Simulation summary

Formula, Space group, System, Method, Result
Co5Si, "P2/m, no. 10", -, MACE-MPA-0 (machine-learned potential), volume 10.7 A^3/atom
KNaBa2Br6, R3, "+1.5% biaxial strain in the (0001) plane, other dimensions held", PBEsol, lowest optical-branch frequency at the BZ center (negative for an imaginary mode) 40.85 cm-1; average high-frequency dielectric constant 2.836; mean long-wavelength refractive index 1.684; signed birefringence (nε − nω) -0.011